compound  space group  system  theory  remark  result
SbTiO3  R3m  -  MACE-MPA-0 (machine-learned potential)  -  B0 95 GPa
HfMo2VN4  #8  -  r2SCAN meta-GGA  doubtful: the cells may differ in a second way, such as a distortion that only some of them made, so their differences needn't come from the stated change  mean density of states in a window of roughly ±0.4 eV centred on EF 0.359 states/eV per atom
CrAs2Se6  #146  +2.4% biaxial strain in the (0001) plane  r2SCAN+rVV10  -  magnetization M 0.22 Bohr magnetons per atom
C6H2B2Cl2O4  #2  -  TASK  doubtful  average electron effective mass 2.99 mₑ